First-principles data

Formula; Case; Theory; Remark; Result
gas-phase dissociative electron attachment e⁻ + WCl5(NMe3) → WCl4(NMe3) + Cl⁻; -; PBE0-D3(BJ)//ωB97X-D3(BJ); not checked against measurements; thermochemical threshold at 0 K -0.99 eV
hexagonal 2H-MoTe2 (P63/mmc) with Te sites 2.08% occupied by Br (5.4×10²⁰ dopants/cm³); bulk layered crystal, periodic neutral dopants, undoped r2SCAN+rVV10 lattice, site symmetry m, no SOC; r2SCAN on r2SCAN+rVV10 geometries; "not checked against measurements; another form is close in energy, and other methods may prefer it; other states lie between the host-like edges"; calculated Eg(doped) − Eg(undoped), taken between host-like band edges 0.001 eV
a-GaZnO (Ga:Zn = 1:5); "Zn atom (bonded to 4 O; 2.42 Å from the defect) at an O vacancy (charge +2; the missing O was bonded to 1 Ga and 3 Zn; nearest metals Zn at 2.2 Å, Zn at 2.4 Å, Zn at 2.8 Å, Ga at 2.9 Å and Ga at 3.1 Å)"; r²SCAN; "not checked against measurements; a learned potential made the glass; includes a lasting rearrangement of the glass; without the cell's charged background, about 0.2 eV higher per unit of positive charge; with the core hole its sign may differ"; "initial-state Zn 1s core-level binding energy shift relative to the Zn average in the defect-free film 0.26 eV; initial-state Zn 1s core-level shift (CLS) from the same atom's binding energy in the pristine structure 0.20 eV"
a-InGaZnO (In:Ga:Zn = 5:1:6); "O atom (bonded to 2 In and 2 Zn; 3.83 Å from the defect) at interstitial H (charge -1; as a hydroxyl; nearest metals Zn at 2.4 Å, Zn at 2.4 Å, In at 2.6 Å, In at 2.7 Å and Ga at 3.1 Å)"; r²SCAN; "not checked against measurements; a learned potential made the glass; it may ionize in a larger cell; metals trap two of the electrons, and in HSE06 such forms are almost never as stable as charge +1; without the cell's charged background, about 0.2 eV higher per unit of positive charge; with the core hole its sign may differ"; "initial-state O 1s core-level binding energy shift relative to the O average in the defect-free film -0.09 eV; initial-state O 1s core-level shift (CLS) from the same atom's binding energy in the pristine structure 0.09 eV"